Simulation summary

| compound | symmetry | theory | result | observed |
|---|---|---|---|---|
| Bi$_2$GeTe$_4$ | R$\bar{3}$m | optB88-vdW | mass density 7.13 g/cm³; E$_{compound}$ − E$_{competing}$ phases 6 meV per atom | density = 7.512 g/cm³ (trigonal, calculated from X-ray cell) |
| HoB | Cmcm | r2SCAN+rVV10 | mass density 8.25 g/cm³; E$_{compound}$ − E$_{competing}$ phases 42 meV per atom; total DOS at the Fermi energy 0.57 per eV per atom | - |